DFT results

According to HSE06, Y3PS6 (space group Cmc21, orthorhombic) has a calculated minimum direct band gap of 2.62 eV and a calculated SOC-corrected band gap of 2.43 eV.

According to r2SCAN, TiMnRhSi (space group F-43m, cubic) has a K0 of 240 GPa.

According to r2SCAN, In2Sn (space group R-3m, rhombohedral) has a product of resistivity and electron mean free path along the least favourable axis of 12.2 ×10⁻¹⁶ Ω m².

At the r2SCAN level, La4Rh7Sb6 (space group Im-3m, cubic) shows an imaginary part of the dielectric constant due to interband transitions at 3 eV of 12 and an imaginary part of the dielectric constant due to interband transitions at 5 eV of 11.

At the r2SCAN+rVV10 level, SrNiBi2 (space group C2/m, monoclinic) shows an imaginary part of the dielectric constant due to interband transitions at 0.5 eV of 70, an imaginary part of the dielectric constant due to interband transitions at 0.75 eV of 28, an imaginary part of the dielectric constant due to interband transitions at 1 eV of 17, an imaginary part of the dielectric constant due to interband transitions at 1.25 eV of 13, an imaginary part of the dielectric constant due to interband transitions at 1.5 eV of 15 and an imaginary part of the dielectric constant due to interband transitions at 2 eV of 7.0.

According to r2SCAN, Ca5Sn3H (space group I4/mcm, tetragonal) has a shortest Ca–H bond length of 2.38 Å, a smallest tin–tin separation d_min of 2.91 Å and a shortest Ca–Sn bond length of 3.22 Å.

According to r2SCAN, BaMg2Ge2 (space group P4/nmm, tetragonal) has an imaginary part of the dielectric constant due to interband transitions at 3 eV of 20 and an imaginary part of the dielectric constant due to interband transitions at 5 eV of 5.8.

According to r2SCAN, RhIrSn4 (space group P4/mmm, tetragonal) (remark: metallic, and in good metals electrons carry most of the heat) has a Wiedemann–Franz electronic thermal conductivity at room temperature of 45 W/(m·K), a B/G ratio of 3.43, a P-wave velocity VP of 4.12 km s⁻¹, a S-wave velocity VS of 1.89 km s⁻¹, a mean sound velocity vm of 2.13 km s⁻¹, a ΘD of 228 K and a minimum lattice thermal conductivity of 0.57 W/(m·K).